## Pb$_5$Ge$_3$O$_8$ (space group Cm, #8), -3% biaxial strain in the (010) plane
HSE06@PBE results
computed band gap: 1.7 eV

## HfPtS$_4$ (space group P2/m, #10), -3.6% biaxial strain in the (100) plane, other dimensions held
PBE+D3(BJ) results
computed band gap: 0.5 eV

## WMo3Te8 (space group Imm2), +1.2% uniaxial strain along [010]
LDA results
computed band gap: 0.8 eV

## FeCoPtNi (space group Pmmm)
optB88-vdW results
computed band gap: 0.0 eV